First-principles data

Formula & Symmetry & Case & Functional & Mean atomic volume [A^3/atom] \\
\hline
CdZnTe2 & P3m1 & -1% uniaxial strain along [11-20] & MACE-MPA-0 (machine-learned potential) & 33.1 \\